Simulation summary

Calculations on Ag2IBr (Imma) with PET-OMAD-S (machine-learned potential) yield a ΔHf of -0.31 eV atom⁻¹.